Simulation summary

tetragonal Sc3Ti3W2Zn4 [I4/mmm, tetragonal]
functional: DFT-PBEsol
net moment: 0.06 μB/atom

orthorhombic MnTiNbAu [Cmm2, orthorhombic]
functional: DFT-PBEsol
net moment: 0.57 μB/atom